First-principles data

CoIr2Ni (I-4m2), (100) surface, 7.2-Å-thick slab | r2SCAN | total magnetic moment per atom: 0.79 μ_B/atom